rMS-RPBEl run on Pt3Pd (space group I4/mmm), ε_biax = -1.5% in the (001) plane finished: DOS within ~0.2 eV of EF = 1.736 states/eV per atom, average vF = 3.428 10⁵ m/s, strain energy per atom = 5.249 meV per atom, mean in-plane normal stress in the tension-positive convention = -3.983 GPa
PBEsol run on Al5As3Se3 (space group Pmm2) finished: polycrystalline shear wave velocity = 2.624 km s⁻¹, elastic Debye temperature θD = 302.3 K
PBEsol run on wurtzite zinc monosulfide finished: κl,avg (300 K) = 41.73 W m-1 K-1, in-plane (⊥ c) lattice thermal conductivity at 300 K = 41.77 W m-1 K-1, lattice thermal conductivity κL along c at 300 K = 41.65 W m-1 K-1, directionally averaged lattice thermal conductivity at 300 K without isotope scattering = 47.60 W m-1 K-1; vs expt.: ZnS (phase not stated): thermal conductivity = 27 W/(m K) (polycrystal, CVD, multispectral grade); ZnS (sphalerite, F-43m): thermal conductivity = 26.6 W/(m K) (single crystal, 273 K); ZnS (wurtzite, P63mc): thermal conductivity = 27 W/(m K) (in the basal plane)
M06-SX run on Ba3HfZrTiO9 (space group P3m1), ε_biax = +2% in the (0001) plane finished: calculated band gap = 4.47 eV
PBEsol run on Pd5SiAs (space group P4/mmm) (remark: without LO-TO splitting) finished: highest Γ-point phonon frequency = 250 cm⁻¹
SCAN+rVV10 run on CrAu5 (space group P2/m) (remark: not the ground state) finished: net magnetization = 0.73 μ_B/atom
r2SCAN run on Sr2Au2ZnSi5 (space group Amm2), under uniaxial strain of +1% in the [100] direction, other dimensions fixed finished: DOS within ~0.2 eV of EF = 0.347 states/eV per atom, strain energy per atom = 0.581 meV per atom, uniaxial tensile stress (negative in compression) = 1.055 GPa
r2SCAN+D3(BJ) run on indium(II) sulfide (space group Fm-3m) finished: density = 5.541 g/cm³, avg. NN distance rNN = 2.802 Å, unit cell dimension a = 5.605 Å, minimum In–neighbor distance d_min = 2.802 Å; vs expt.: InS (Pnnm): density = 5.18 g/cm³
PET-OMat-S+D3(BJ) (machine-learned potential) run on InAl7As5Sb3 (space group R3m) finished: heat of formation = -0.22 eV/atom
HSE06 run on BeAu2SiSe4 (space group I-42m) finished: heat of formation = -0.29 eV/atom
PBEsol run on Sr2ZnO3 (space group Pnma), (100)-plane biaxial strain: +2%, cell clamped out of plane (remark: doubtful: two programs disagree under PBEsol) finished: strain energy per atom = 7.084 meV per atom
PET-OMAD-S (machine-learned potential) run on Al2STe2 (space group Imm2) finished: GH = 17.79 GPa, VRH Young's modulus = 43.10 GPa, ν_VRH = 0.211, polycrystalline longitudinal sound velocity = 3.474 km s⁻¹, polycrystalline shear wave velocity = 2.103 km s⁻¹, elastic Debye temperature θD = 227.4 K